DFT results

| Crystal | Symmetry | System | Method | Remark | Result |
|---|---|---|---|---|---|
| triclinic SnIn₅Sb₃Te | P1, #1 | - | Boltzmann equation in r2SCAN+rVV10 | without scattering by electrons | r2SCAN+rVV10 anisotropy ratio (max/min) of the lattice thermal conductivity at room temperature 1.04; lattice thermal conductivity along the least conductive direction at room temperature (dispersion-corrected r2SCAN) 5.58 W/m·K; BTE-calculated mean phonon thermal conductivity κph at room temperature using the r²SCAN functional 5.69 W/m·K |
| EuGd2Te4 | Pnma | - | DFT-r2SCAN | - | bulk modulus B 41 GPa |
| Nb3Pd | Pm-3n | (110) surface | DFT-r2SCAN | - | surface energy per unit area 2.6 J m-2 |
| VSbO5 | C2/c | - | r2SCAN+rVV10 with the gap of HSE06, with independent particles | - | film k at 365 nm 0.00; n (film, λ = 365 nm) 2.18 |
| GeSiS4 | I-4 | - | DFT-r2SCAN | - | volumetric mass density 2.72 g/cm3; ΔE vs. competing phases 8 meV per atom; cohesion energy 3.95 eV atom⁻¹ |
| monoclinic AlSc₂N | C2/c, #15 | temperature: 300, mass of: Al, mass: 7.0 | Boltzmann equation in r2SCAN, with Al's mass set to 7 | without scattering by electrons; metallic, and in good metals electrons carry most of the heat; the lattice part leaves out scattering by electrons, so may be too high | average lattice thermal conductivity at room temperature (BTE, r2SCAN) with the atomic mass of one element changed 10.07 W/m·K; phonon thermal conductivity κph in the highest-κ direction at room temperature, from the Boltzmann equation with r2SCAN and a modified mass for one element 11.99 W/m·K; lowest directional κL at room temperature (r2SCAN, phonon BTE, mass of one element altered) 6.68 W/m·K; ratio of κph along the most conductive direction to that along the least conductive at room temperature with one element assigned a different mass (Boltzmann transport, r²SCAN meta-GGA) 1.80; direction-averaged κL at room temperature without isotope scattering (r2SCAN phonon BTE, modified atomic mass for one element) 10.07 W/m·K; lattice thermal conductivity along the a axis at room temperature from the Boltzmann transport equation in r2SCAN with the atomic mass of one element changed 11.99 W/m·K |
| tetragonal ZnRh₂W | P4/mmm, #123 | - | G₀W₀@r2SCAN | - | hot-electron lifetime at 2 eV (G0W0) 8.88 fs; electron inelastic mean free path λ at 2 eV in the G0W0 approximation 4.5 nm; electron inelastic mean free path λ at 5 eV in the G0W0 approximation 1.7 nm; G0W0 hole lifetime at 2 eV 6.8 fs; hole IMFP at 2 eV (G0W0) 1.9 nm |
| rhombohedral Pb₇SeBr₁₂ | R3̄, #148 | - | r2SCAN+rVV10 | - | formation energy from the elements -1.0 eV atom⁻¹ |
| rhombohedral IrSc₃O₆ | R3̄, #148 | - | Meep, on r2SCAN with the gap of HSE06 | - | wire grid polarizer contrast ratio at 248 nm 6.8 dB; wire-grid polarizer transmittance at 248 nm 78 % |
| orthorhombic In₂Ca₃O₆ | Pmc2₁, #26 | (110)-oriented surface | DFT-r2SCAN | - | surface energy per unit area 1.4 J m-2 |
| CaGa2Si2O8 | P-1 | - | r2SCAN+rVV10 | - | V/N 13 Å³/atom |
| Cu2ZnSiTe3S | P1 | (101) surface | DFT-r2SCAN | - | surface energy per unit area 0.3 J m-2 |